First-principles data

Hg₃S₂Se(11-20) (P3m1, #156), 8.4 Å film by HSE06 (remark: doubtful: the cells may differ in a second way, such as a distortion that only some of them made, so their differences needn't come from the stated change) → computed smallest direct gap 1.442 eV
ordered CuBS₁.₅Se₀.₅ (C2, #5), Pt_{Cu} center, 1 in 8 by HSE06 → computed widest gap near the Fermi level 1.512 eV, computed gap between filled and empty levels 0.000 eV